Simulation summary

At the transition-state theory on HSE06-D3(BJ)//r2SCAN+rVV10 with a CCSD(T) cluster correction level, the reaction O-H* + SiMeCl3 → O-SiMeCl2* + HCl (first ligand exchange) on α-cristobalite SiO2(101) with 4.9 single silanols per nm² (1.63 nm² cell) (remark: r2SCAN+rVV10 missed its lab check on barriers) shows a log10 of the rate constant of crossing the barrier in s⁻¹ (from the adsorbed state, 300 °C) of 3.2 and a log10 of the rate constant of crossing the barrier in s⁻¹ (from the adsorbed state, 400 °C) of 4.4.
At the transition-state theory on r2SCAN+rVV10 level, the reaction SiH2CH3* + H* → SiH2* + CH4(g) (elimination from an adsorbed fragment; the group's CH3 leaves with the other site's H) at the two atoms of one dimer (Ge-SiH2CH3 and Ge-H) on otherwise H-covered Si(001)-2×1 (2.36 nm² cell) (remark: not checked against measurements) shows a log10 of the rate constant of crossing the barrier in s⁻¹ (400 °C) of -5.9, a log10 of the rate constant of crossing the barrier in s⁻¹ (600 °C) of -1.6, a log10 of the rate constant of crossing the barrier in s⁻¹ (800 °C) of 1.1 and a log10 of the rate constant of crossing the barrier in s⁻¹ (1000 °C) of 2.9.
At the transition-state theory on rev-vdW-DF2//r2SCAN+rVV10 level, the reaction SnH4(g) → SnH3* + H* (dissociative adsorption) at two bonded surface atoms (bare Si and bare Si) on Si(110) surface with its remaining dangling bonds terminated by H (cell cross-section 1.25 nm² parallel to the surface) (remark: r2SCAN+rVV10 missed its lab check on barriers) shows a log10 of the rate constant of crossing the barrier in s⁻¹ (from the adsorbed state, 800 °C) of 11.6 and a log10 of the rate constant of crossing the barrier in s⁻¹ (from the adsorbed state, 1000 °C) of 11.7.
According to transition-state theory on HSE06-D3(BJ)//r2SCAN+rVV10, the reaction N-Hf(NEtMe)3* + N2H4 → N-Hf(NEtMe)2(NHNH2)* + HNEtMe (co-reactant's ligand exchange; following N-H* + Hf(NEtMe)4 → N-Hf(NEtMe)3* + HNEtMe; the grafted Hf is bonded to one NH and one NH2 of the surface) on β-phase Si3N4(0001) with surface group densities of 6.0 nm⁻² (NH2) and 6.0 nm⁻² (NH) (cell cross-section 1.50 nm² parallel to the surface) (remark: r2SCAN+rVV10 missed its lab check on barriers; a higher saddle may lie on the way) has a log10 of the rate constant of crossing the barrier in s⁻¹ (from the adsorbed state, 100 °C) of 0.2, a log10 of the rate constant of crossing the barrier in s⁻¹ (from the adsorbed state, 200 °C) of 2.9, a log10 of the rate constant of crossing the barrier in s⁻¹ (from the adsorbed state, 300 °C) of 4.7 and a log10 of the rate constant of crossing the barrier in s⁻¹ (from the adsorbed state, 400 °C) of 6.0.